## CsY(SeO3)2 (space group Pa-3, no. 205)
DFT (r2SCAN) results
bulk modulus: 37 GPa

## Zr2TaC2 (space group R-3m, no. 166)
DFT (r2SCAN) results
calculated bandgap: 0.00 eV

## MgNi4O8 (space group R-3m, no. 166)
r2SCAN+DMFT at 600 K with no U on the anions results
optical absorption edge of the insulator at α = 5 μm⁻¹ from dynamical mean-field theory: 1.7 eV
solar-weighted absorptance of the 200-nm-thick insulator film from dynamical mean-field theory: 64 %
DMFT-calculated linear absorption coefficient for 633 nm light: 13.8 per μm
reflectance at a wavelength of 633 nm from dynamical mean-field theory: 36 %

## MgAg3 (space group I4/mmm, no. 139)
DFT (r2SCAN) results
density: 8.29 g/cm3
energy relative to competing phases: -4 meV/atom
cohesive energy (E_coh): 2.71 eV/atom
electronic density of states at the Fermi level N(E_F): 0.27 per eV per atom

## SiSe (space group Cmc2_1, no. 36), temperature: 750
r2SCAN+rVV10 results
lattice thermal conductivity along [001] at 750 K obtained by solving the BTE with r2SCAN force constants: 4.65 W/(m K)

## Co2GeAs (space group P2_1/c, no. 14)
DFT (PBEsol) results
net magnetization: 0.00 μ_B/atom

## YAl3Ge3 (110) (space group Cmc2_1, no. 36)
DFT (r2SCAN) results
surface energy per unit area: 0.84 J m⁻²

## tetragonal spinel Mn2TiO4
Boltzmann equation in r2SCAN+U results
proportion of κ_lat due to intermode phonon tunnelling at 300 K (Boltzmann transport, r²SCAN+U): 9.69 %
mean phonon Γ/ω (r2SCAN+U, 300 K): 3.1 %

## Nd2Zn15Ge2 (12-32) (space group R-3m, no. 166)
DFT (r2SCAN) results
surface energy per unit area: 1.03 J m⁻²

## CdBe2Se3 (space group Cmc21), temperature: 600, bands: hse06, carriers: holes, doping: 19
strained cells' stresses (r2SCAN+rVV10) results
longitudinal elastic modulus (AMSET input): 119 GPa

## Fe6CoSi (space group R-3m, no. 166), double counting: fixed, bands: r2scan, kelvin: 600, wavelength: 5000
r2SCAN+DMFT at 600 K with a fixed double counting, paramagnetic, from the conductivity under 0.5 eV results
DMFT plasma frequency from the optical conductivity below 0.5 eV: 4.57 eV

## Zr4Si3Sb5 (space group P-4m2, no. 115)
DFT (r2SCAN) results
bulk modulus: 106 GPa

## Ce2Zr2O7 pyrochlore (110)
DFT (r2SCAN) results
remark: may be polar
surface energy per unit area: 1.34 J m⁻²

## Er2Mg2Rh (space group I4/mmm, no. 139)
DFT (r2SCAN) results
formation energy per atom: -0.46 eV/atom

## Sc6CoSb2 (space group P-62m)
DFT (r2SCAN) results
density: 4.82 g/cm3
energy relative to competing phases: 11 meV/atom
cohesive energy (E_coh): 4.43 eV/atom
electronic density of states at the Fermi level N(E_F): 0.60 per eV per atom

## La3Sn4 (space group Cmcm, no. 63)
DFT (r2SCAN) results
density: 6.75 g/cm3
energy relative to competing phases: -1 meV/atom
cohesive energy (E_coh): 4.41 eV/atom
electronic density of states at the Fermi level N(E_F): 0.40 per eV per atom